1. Mo-Fe-Co compound MoFe3Co in P1: EAM (force field) V/N 12.3 Å³/atom
2. Y7Ni2TeSe in Imm2: HSE06 hybrid DFT V/N 25.6 Å³/atom
3. Nb-W-Rh compound Nb6WRh in I4/mmm: DFT (PBEsol) V/N 16.8 Å³/atom
4. gadolinium telluride GdTe3 in Cmcm: rVV10 V/N 31.6 Å³/atom
5. ordered PbSnSe0.5S1.5 in Cmmm: r²SCAN+rVV10 V/N 25.9 Å³/atom
6. barium tin oxide BaSn2O3 in C2/c: DFT (PBEsol) V/N 20.3 Å³/atom
7. Sc2AuAl3 in P63/mmc: r2SCAN meta-GGA V/N 17.8 Å³/atom
8. BaCaTe4 in P4/nbm: DFT (PBEsol) V/N 33.4 Å³/atom